TiCu3 (P4/mmm) by PBEsol -> Debye characteristic temperature from elastic data 346.5 K